Computed values

1. V_O in a-InGaZnO₄, mean for 6 oxygen sites, each surrounded by 1 In, 1 Ga and 1 Zn: HSE06 (remark: a learned potential made the glass; not checked against measurements) smallest single-jump barrier for the vacancy to move, charge +2 0.60 eV
2. SiMe3Cl adsorbed on bare β-Si3N4(0001), coverage 0.67 per nm², intact: r2SCAN+rVV10 (remark: not checked against measurements; the surface is metastable, as it has a lower form; at best metastable, as a reacted form is lower in r2SCAN+rVV10) Ead (negative values indicate attraction to the surface) -1.26 eV
3. Ta in place of Hf paired with N in place of O at the 180° domain wall on (010) in polar orthorhombic (Pca21) Hf0.5Zr0.5O2, wall: locally Pbca with tetragonal pattern reversed and polar layers in register, cation order: alternating planes along c, charge: 0, defect positions: (0, 0, 0) and (0.25, -0.25, -0.25) in nonpolar parent cell, site: O (CN 3), wall area per complex: 53 Å², wall motion: O crosses cation plane: PBEsol on r2SCAN+rVV10 geometries (remark: not checked against measurements) energy barrier for the DW to step through the point defect, easy direction of motion 0.730 eV, energy barrier for the domain wall to step through the defect in the harder direction 1.002 eV, highest overall energy barrier for domain-wall motion past the defect in the easier direction 0.736 eV, overall migration barrier of the domain wall past the defect in the harder direction 1.062 eV, barrier to domain-wall motion in the defect-free reference, same wall area 0.729 eV
4. 4H-silicon carbide, As–vacancy defect pair (As_Si–Vac_Si), 4H polytype, charge -1, spin 1, on the quasi-cubic site of Si and the quasi-cubic site of Si, about C1 symmetry, nucleus: Si with 4 C at 1.83 to 1.90 Å, 1.83 Å from the atom with the most spin, the lower in isotropic coupling's size of 2 such: r2SCAN on HSE06 geometries integrated spin magnetization in the atom's Voronoi volume 0.002 electrons
5. Ge(110) surface with all other sites capped by H, band of the S-H stretch of SH bonded to Ge (one mode per cell) at the reacting site after the step H2S(g) → SH* + H* (at two bonded surface atoms (bare Ge and bare Ge)), A_cell = 1.4 nm²: r2SCAN+rVV10 (remark: not checked against measurements; this method's intensities are noisy on Si and Ge, and weak ones by twofold or more; the product may have lower forms) absolute IR intensity A per cell (E-field perpendicular to the surface) 0.2 km/mol
6. [TiO(H₂O)₅]²⁺ + C₆H₆O₂ ⇌ [Ti(C₆H₅O₂)(OH)(H₂O)₄]²⁺ + H₂O in water, ligand, in any protonation state: catecholate: ωB97M-V/C-PCM//B3LYP-D4 with no outer waters (remark: not checked against measurements, and ωB97M-V/SMD's mean absolute error on binding constants is 8.1 log units) base-10 logarithm of the equilibrium constant at 25 °C -3.2
7. In-O bond breaking by H₂O₂(aq), without O-O scission, in In₂O₃ modeled as an In(OH)F(H₂O)-OIn(OH)₂(H₂O) cluster, 3 additional explicit H₂O, etchant at 1 mol L⁻¹, path starting with binding of the new group at the metal center: r2SCAN-D4/SMD//B3LYP-D4 (remark: this method missed its lab check; in ωB97M-V/SMD it lies below a neighboring minimum, so is no barrier from that side; includes the metal's uptake of water; the metal may hold too few waters; forms with a further bridge, which can be much lower, were left out) G(TS2) − G(separated reactants) for H transfer at 25 °C -57.0 kJ/mol
8. P at the Ru(0001)/TiN(111) coincidence interface with Ti-terminated TiN, area per solute 1.01 nm², supercell with 16:13 surface cells, rotation angle 13.9°, in-plane strains in TiN of 0.3% and 0.3%: RPBE (remark: not checked against measurements; an idealized interface, with no sites tried inside the TiN) segregation energy at the most stable site, relative to a substitutional site in bulk Ru (negative = favorable segregation) -1.31 eV
9. gas-phase ion-pair dissociation e⁻ + SiClBr → SiBr⁺ + Cl⁻ + e⁻: ωB97M-V//ωB97X-D3(BJ) (remark: not checked against measurements) Eth (thermochemical, 0 K) 8.00 eV
10. isolated neutral O–As atom pair, unrestricted formalism, lowest electronic state obtained: scalar-relativistic r2SCAN ⟨S**2⟩ at r = 0.45 Å 3.75, ⟨S**2⟩ at r = 0.5 Å 3.75, ⟨S**2⟩ at r = 0.6 Å 0.76, ⟨S**2⟩ at r = 0.7 Å 3.75, ⟨S**2⟩ at r = 0.8 Å 0.76, ⟨S**2⟩ at r = 0.9 Å 0.76
11. extra F atom at the dangling bond of a Si atom bound to three O atoms near the interface of SiO₂ on the (0001) and (000-1) faces of 4H-SiC, 4.6 Å inside the amorphous SiO₂ layer from interface 1, which it forms with the Si face ((0001)) of 4H-SiC: HISS (remark: one site in one model; the site was built around H, so may be tight; a lower structure may be missing; not checked against measurements) dissociation energy for release of a free F atom, defect charge q = 0 in both initial and final states 7.05 eV, energy released on capture of an isolated fluorine atom from vacuum (EF − EV = 0 in 4H-SiC) 4.64 eV, E_bind(F) (isolated-atom reference, exothermic positive, EF at midgap of 4H-SiC) 6.47 eV, fluorine binding energy referenced to the isolated atom in the n-type limit (Fermi energy at the CBM of 4H-SiC, positive if favorable) 7.00 eV
12. Nb [Im-3m], Ru migration by the vacancy mechanism, on Nb's site, paired with a vacancy of Nb: optB86b-vdW on r2SCAN geometries (remark: the same calculation in r2SCAN missed its lab check on differences between solutes) intrinsic diffusion activation energy (equilibrium vacancies) 4.27 eV, extrinsic diffusion activation energy (fixed vacancy concentration) 1.47 eV
13. the gas-phase dissociation ZrF(OH) → Zr(OH) + F: ωB97M-V//ωB97X-D3(BJ) (remark: not checked against measurements; a ground state's spin is unsure) BDE(0 K) 6.57 eV
14. the gas-phase reaction Cu(acac)(NCMe) → Cu(acac) + MeCN, NCMe: acetonitrile, acac: acetylacetonato: CCSD(T)//PBE0-D3(BJ) bond dissociation enthalpy, ΔH_298 114.8 kJ/mol
15. α-cristobalite SiO₂(101) with single silanols (one OH per surface Si) at 4.9 per nm², reaction O-InMe2* + O3 → O-InMe(OOOMe)* (oxidant's insertion; following O-H* + InMe3 → O-InMe2* + CH4; the grafted In is bonded to one O and one OH of the surface), lateral cell area of 1.63 nm²: HSE06-D3(BJ)//r2SCAN+rVV10 (remark: not checked against measurements; one determinant describes ozone poorly; the surface has already gained unpaired spins) activation energy with respect to the adsorbed reactant 0.07 eV
16. tantalum monoboride (TaB) [Cmcm], crystal structure from r2SCAN, cell edges c, a, b in order of increasing length: r2SCAN + SOC ρ₀λ product along a (constant mean free path approximation) 22.1 ×10⁻¹⁶ Ω m², ρ₀λ product along b (constant mean free path approximation) 15.2 ×10⁻¹⁶ Ω m², ρλ along the c axis at constant λ 14.8 ×10⁻¹⁶ Ω m², resistivity times electron mean free path (same λ for all states, from the directional mean of the conductivity) 16.8 ×10⁻¹⁶ Ω m²
17. elementary step HI* + * → H* + I* on Ru(0001) with 5.9 I/nm² pre-adsorbed, lateral cell area: 1.02 nm²: RPBE//rev-vdW-DF2 (remark: the saddle is mainly another motion than the bond's breaking) reverse barrier height, Eb,rev, from products at infinite separation on the surface 1.25 eV
18. reaction 3 RhCp(CO)2(g) + 4 SiH3CH3(g) → Rh3Si4(s) + 19/5 CpH(g) + 6 CO(g) + 81/10 H2(g): rev-vdW-DF2 (remark: this method missed its lab check, putting depositions too far uphill) electronic contribution to the reaction energy 2.22 eV, Gibbs reaction energy at 200 °C, all gases at 1 bar each -4.85 eV, Gibbs reaction energy at 300 °C, all gases at 1 bar each -6.12 eV, Gibbs reaction energy at 400 °C, all gases at 1 bar each -7.39 eV
19. gaseous BMe(OMe)2, name: dimethoxy(methyl)borane: ωB97X-D3(BJ) B–C distance (center to ligand) 1.578 Å, B–O distance (center to ligand) 1.365 Å, C-B-O bond angle (min.) 119 °, maximum C-B-O angle 124 °, ∠O–B–O 117 °
20. polar orthorhombic (Pca21) ZrO₂ with Ba on 3.12% of the cation sites and compensating vacancies on 1.56% of the O sites, -2% biaxial strain relative to the polar phase's (001) plane, lowest-energy orientation for this phase, one Zr₃₁BaO₆₃ SQS cell: r2SCAN+rVV10 (remark: not checked against measurements) energy above the polar Pca2_1 film -22.4 meV per formula unit
21. the gas-phase reaction CdCl → Cd + Cl: ωB97M-V//PBE0-D3(BJ) (remark: unsure, as CCSD(T) disagrees) bond dissociation enthalpy, ΔH_298 199.2 kJ/mol, Gibbs energy change on reaction at 298 K and 1 bar 176 kJ/mol, Gibbs energy change on reaction at 500 K and 1 bar 159 kJ/mol, Gibbs energy change on reaction at 700 K and 1 bar 142 kJ/mol
22. gas-phase reaction HfCpCl3 + Si(NH2)4 → Hf(NH2)Cl3 + Si(NH2)3(cyclo[CHCHCHCHCH]), second reactant: a molecular model of an amino group; surface modeled: silicon nitride: PBE0-D3(BJ)//ωB97X-D3(BJ) (remark: not checked against measurements; another of the model's groups binds in the highest saddle, which may lie too low) relative enthalpy ΔH of the singlet TS in step 1 of 2 at 298 K (separated reactants as zero) 77.4 kJ/mol
23. F-43m InP host with magnesium incorporated at 3.12% of the indium lattice positions (6.1×10²⁰ cm⁻³), without spin-orbit coupling, r2SCAN+rVV10 cell size and shape kept as before doping, periodically spaced neutral dopants: HSE06 on r2SCAN geometries (remark: not checked against measurements) doping-induced valence band edge shift (aligned at the host cores) 0.051 eV, remaining spectral weight at the top of the valence band 99 %, percentage contribution of magnesium to the valence band maximum (VBM) 0.3 %, dopant-induced CB edge shift (host-core reference) 0.081 eV, conduction-band-edge spectral weight after doping 98 %, Mg contribution to the conduction band minimum 0.2 %
24. Σ85 (760)[001] symmetric tilt grain boundary in fcc Cu: PBEsol + Landauer transport (remark: the same calculation in r2SCAN missed its lab check; a lower structure may exist; may depend on the cell's size) specific resistance (resistance × area) 0.0453 fΩ m², mean reflection coefficient for electrons 5.04 %, areal Landauer conductance 1.114 ×10¹⁵ S/m²
25. double N substitution at adjacent upper and lower S sites of an isolated 2H-WS₂ monolayer: HSE06 (remark: such sites, shapes and spins missed their lab check) total magnetic moment (spin only) in charge state 0 0.0 μB, total magnetic moment (spin only) in charge state -1 1 μB, total magnetic moment (spin only) in charge state -2 0.0 μB
26. amorphous gallium zinc oxide with an atomic Ga:Zn ratio of 2:1, O atom (bonded to 3 Ga at 1.83 to 1.90 Å), pristine structure from quench run 1: LAK on r2SCAN geometries (remark: such values missed their lab check; a learned potential made the glass) C_Q(¹⁷O) 5.67 MHz
27. As DB with one Al, one Ga and one In back bond near the Al2O3/As-terminated In0.5Ga0.5As(001) interface, 1.1 Å into the In0.5Ga0.5As from interface 1, the upper As-terminated (001) face of In0.5Ga0.5As against Al2O3, total charge 0, reaction: among the atoms of As• + H2O, a step that breaks O-H and forms As-H: LC-ωPBE (remark: one path at one site in one model; a more direct path may be much lower; may include a change elsewhere in the stack; not checked against measurements) energy at the top of the minimum-energy path relative to the unreacted neutral dangling bond and isolated H₂O -0.16 eV
28. freestanding (001)-oriented monoclinic HfO₂ (P21/c) thin film with a thickness of 6 cation layers, 2×1 cell, bare, doped with 1 Ti for Hf per 53 Å² cell, dopants in the middle layers: PBEsol on r2SCAN+rVV10 geometries (remark: not checked against measurements) solution energy with chemical potentials set by rutile TiO₂ and m-HfO₂ 0.251 eV per Ti, magnitude of the doping-induced change in the vacuum-level step 0.02 eV
29. reaction Al(C2H5)3* → Al(C2H5)2* + C2H5* on Al/Ni-terminated NiAl(110) precovered with 5.3 C2H5 per nm², lateral cell area: 0.94 nm²: r2SCAN+rVV10//rev-vdW-DF2 (remark: the same calculation in rev-vdW-DF2 missed its lab check on clean surfaces' barriers; the layer rearranges into a lower form than its reference; an adsorbed state may be short-lived; counts from the reactant's rearranged layer; the top may be too high, as its layer is in a higher form than the reactant's) activation barrier relative to the adsorbed reactant 1.57 eV
30. wurtzite GaN containing 33.3 at.% scandium relative to total cations, (0001) film, in-plane biaxial strain -1%, a single quasi-random Ga₃₂Sc₁₆N₄₈ configuration: GGA-PBEsol (remark: not checked against measurements) a-axis lattice parameter 3.266 Å, unit-cell parameter c 5.247 Å
31. Σ99 (557)[1-10] symmetric tilt grain boundary in diamond-cubic Si: r²SCAN (remark: not checked against measurements; a lower structure may exist; may depend on the cell's size) σGB (grain boundary energy) 0.493 J m⁻², grain boundary excess volume per unit area 0.24 Å
32. RuAl2 [I4/mmm], r2SCAN structure: PBEsol + Boltzmann transport with a constant relaxation time (remark: the same calculation in r2SCAN missed its lab check on Hall coefficients for a constant mean free path; its Fermi surface is small, so slight doping could change this greatly; it has a gap, or nearly one, in some functional, so may be no metal) initial slope dρ_H/dB of the ordinary Hall resistivity for B ∥ a at 295 K (negative if electron-like) 254 ×10⁻¹⁰ m³/C, initial slope dρ_H/dB of the ordinary Hall resistivity at 295 K for B ∥ c (negative if electron-like) 187 ×10⁻¹⁰ m³/C, ordinary Hall effect (OHE) coefficient averaged over orientations at 295 K (weak field, negative for electrons) 231 ×10⁻¹⁰ m³/C